DFT results

rev-vdW-DF2 gives interstitial O in the subsurface of Al-terminated Al₃Ta(110) (areal oxygen concentration 1.4 nm⁻², lowest-energy configuration with the atom 2.15–4.3 Å below the surface) a ν_min(O) (lowest of 3 modes, fixed host) of 227 cm^-1, a middle of the three vibrational frequencies of O (host atoms fixed) of 262 cm^-1 and a frequency ν of the stiffest of the three localized O modes with the host held fixed of 470 cm^-1. rev-vdW-DF2 gives O/Pd(111) (oxygen coverage of 1.7 nm⁻², most stable position) a ν_min(O) (lowest of 3 modes, fixed host) of 367 cm^-1, a middle of the three vibrational frequencies of O (host atoms fixed) of 370 cm^-1 and a frequency ν of the stiffest of the three localized O modes with the host held fixed of 427 cm^-1. rev-vdW-DF2 gives the transition state for diffusion of O into the Si-terminated C54-TiSi2(111) surface (axes a < b < c, the most weakly bound atom of an adsorbed layer of 10.3 O atoms/nm² (7 per cell), with the others left on the surface, between its most stable site up to 2.15 Å deep and that 2.15 to 4.3 Å deep) (remark: the clean surface is partly reconstructed; rough, as the saddle is mainly a motion of other atoms) a frozen-host vibration frequency of the oxygen atom for the softer of its two modes transverse to the path of 405 cm^-1 and a frozen-host vibration frequency of the oxygen atom for the harder of its two modes transverse to the path of 613 cm^-1. DFT (r2SCAN) predicts that a single O atom inserted into amorphous Ti₄₂Si₈N₅₀ (in one cell, at the most stable site, with nearby atoms Si 1.61, Ti 1.87, N 2.56 Å away) (remark: a learned potential made the glass) has an oxygen vibrational wavenumber in the fixed host (lowest of three modes) of 278 cm^-1, an O vibrational frequency (host atoms fixed, middle of three modes) of 460 cm^-1 and a frequency of the highest of three localized O vibrations with the host held fixed of 831 cm^-1. rev-vdW-DF2 predicts that the transition state for O diffusion into Ir(111) (the most weakly bound atom of an adsorbed layer of 5.2 O atoms/nm² (3 per cell), with the others left on the surface, between its most stable site up to 2.15 Å deep and that 2.15 to 4.3 Å deep) has a frozen-host vibration frequency of the oxygen atom for the softer of its two modes transverse to the path of 321 cm^-1 and a frozen-host vibration frequency of the oxygen atom for the harder of its two modes transverse to the path of 574 cm^-1. rev-vdW-DF2 gives interstitial O in the subsurface of Al-terminated θ-CuAl₂(001) (5.5 O/nm² adlayer (4 per cell), weakest-bound atom placed in its most stable position 2.15 to 4.3 Å beneath the surface, all others adsorbed) a ν_min(O) (lowest of 3 modes, fixed host) of 357 cm^-1, a middle of the three vibrational frequencies of O (host atoms fixed) of 394 cm^-1 and a frequency ν of the stiffest of the three localized O modes with the host held fixed of 506 cm^-1. rev-vdW-DF2 gives atomic O on the Al/Ir-terminated IrAl(110) surface (the most weakly bound atom of an adsorbed layer of 5.9 O atoms/nm² (3 per cell), with the others left on the surface, most stable site) a ν_min(O) (lowest of 3 modes, fixed host) of 281 cm^-1, a middle of the three vibrational frequencies of O (host atoms fixed) of 446 cm^-1 and a frequency ν of the stiffest of the three localized O modes with the host held fixed of 538 cm^-1. rev-vdW-DF2 gives atomic O on the Rh(110) surface (1.6 O atoms/nm², most stable site) a ν_min(O) (lowest of 3 modes, fixed host) of 150 cm^-1, a middle of the three vibrational frequencies of O (host atoms fixed) of 441 cm^-1 and a frequency ν of the stiffest of the three localized O modes with the host held fixed of 540 cm^-1. rev-vdW-DF2 predicts that the transition state for diffusion of O into the Ru/Si-terminated CsCl-type RuSi(110) surface (1.4 oxygen atoms nm⁻², on the path linking the energetically preferred shallow (≤ 2.15 Å) and deeper (2.15–4.3 Å) subsurface positions) has a frozen-host vibration frequency of the oxygen atom for the softer of its two modes transverse to the path of 466 cm^-1 and a frozen-host vibration frequency of the oxygen atom for the harder of its two modes transverse to the path of 619 cm^-1. DFT (r2SCAN) predicts that a single O atom inserted into amorphous Ta₄N₅ (one cell, ground-state site, nearby Ta at 1.97, 2.15 and 2.20 Å) (remark: a most stable site has a host atom moved to another place, and a lower one may have been missed; a learned potential made the glass) has an oxygen vibrational wavenumber in the fixed host (lowest of three modes) of 334 cm^-1, an O vibrational frequency (host atoms fixed, middle of three modes) of 438 cm^-1 and a frequency of the highest of three localized O vibrations with the host held fixed of 566 cm^-1. rev-vdW-DF2 gives the transition state for diffusion of O into the Al-terminated Al3Ti(110) surface (the most weakly bound atom of an adsorbed layer of 10.0 O atoms/nm² (7 per cell), with the others left on the surface, between its most stable site on the surface and that up to 2.15 Å deep) (remark: the layer reconstructs the surface, and other reconstructions may be lower; rough, as the saddle is mainly a motion of other atoms) a frozen-host vibration frequency of the oxygen atom for the softer of its two modes transverse to the path of 459 cm^-1 and a frozen-host vibration frequency of the oxygen atom for the harder of its two modes transverse to the path of 485 cm^-1. DFT (r2SCAN) gives a single O atom inserted into amorphous Ta₃₆Si₁₄N₅₀ (in one cell, at the highest saddle of the easiest endless path, with nearby atoms Si 1.80, Si 1.86, Ta 2.11, Ta 2.17 Å away) (remark: a learned potential made the glass; no mode is imaginary here, as the unstable one also moves the host) an oxygen vibrational wavenumber in the fixed host (lowest of three modes) of 323 cm^-1, an O vibrational frequency (host atoms fixed, middle of three modes) of 524 cm^-1 and a frequency of the highest of three localized O vibrations with the host held fixed of 537 cm^-1.